Computed values

In experiments on unstrained TiO2 (anatase, I41/amd), the smallest direct gap is 3.5 eV. optB88-vdW gives TiO2 [P6222] (+1% biaxial strain in the (10-10) plane) a calculated smallest direct gap of 3.385 eV.
r2SCAN+rVV10 predicts that TaSbO₅ [Cmmm, No. 65] has a formation energy of -2.0 eV per atom.
PBEsol gives YCr₆Ge₆ [P6/mmm, No. 191] a density of states within about 0.4 eV of the Fermi level of 0.803 states/eV per atom.
mBJ predicts that InGaAl₂P₄ [Cm, No. 8] has a calculated band gap of 2.1 eV.
PBE gives Pd3Ru3GeSi2 [P-6] a density of states within about 0.2 eV of the Fermi level of 0.880 states/eV per atom, a spin polarisation near the Fermi level of -1.06 % and a largest spin moment on one atom of 0.266 μB.
HSE06 gives ordered Sn₀.₂₅Si₀.₂₅Ge₀.₅ [P4̄m2, No. 115] a calculated smallest direct gap of 0.698 eV.
PBE predicts that Sc2Mn12GaGe11 [P-6m2] has a lattice constant a of 5.121 Å and a lattice constant c of 16.25 Å.
PET-OMat-S (machine-learned potential) gives CuAu-ordered Ga₀.₅Al₀.₅N (-2% [001] uniaxial strain) a volume of 11 Å³ per atom.
PBEsol gives nickel monoboride [P6₃/mmc, No. 194] a density of states within about 0.2 eV of the Fermi level of 0.551 states/eV per atom and a mean Fermi velocity of 3.903 10⁵ m/s.
HSE06@PBE gives Mg₂AsI [R3m, No. 160] (pressurized to 2 GPa) a calculated band gap of 1.6 eV.
PET-MAD-S 1.6 (machine-learned potential) predicts that La₂Au₄AgPb [R3̄m, No. 166] (-2% equibiaxial strain in (101̄0)) has a volume of 23 Å³ per atom.
MACE-MPA-0 (machine-learned potential) gives Ti₂MoRu [P4/mmm, No. 123] a lowest optical phonon at the zone centre (negative if imaginary) of 135.8 cm⁻¹.
PBE gives Cd₂ZnSeTe₂ [P3m1, No. 156] a hole mass (harmonic mean over directions) of 0.170 m_e, a shear modulus (Hill average) of 14.46 GPa, a Young's modulus (Hill average) of 38.86 GPa, an elastic constant C11 of 64.90 GPa and an elastic constant C12 of 30.77 GPa.
PET-MAD-S 1.6 (machine-learned potential) predicts that Y3Si2F [P-4m2] has an elastic constant C44 of 14.10 GPa.
HSE06@PBE predicts that Sn2BiTaO6 [Amm2] has a calculated band gap of 3.1 eV.
Tersoff (force field) gives zinc-blende Si₀.₅Ge₀.₅ [F4̄3m, No. 216] (+0.8% equibiaxial strain in (001)) an energy relative to the unstrained cell of 1.284 meV/atom and a mean in-plane stress, positive in tension of 1.199 GPa.